Computed values

* monoclinic HfO2 (P21/c), Sc on Hf's site next to Ti on Hf's site, charge 0, spin 1/2, about C1 symmetry, nucleus: Hf with 7 O at 2.03 to 2.22 Å, 2.15 Å from the atom with the most spin: HSE (remark: a lower, rearranged state exists; the isotropic part lacks core polarization) isotropic ¹⁷⁷Hf hyperfine coupling a -18.0 MHz, axial ¹⁷⁷Hf hyperfine coupling b (A∥ = a + 2b) -0.69 MHz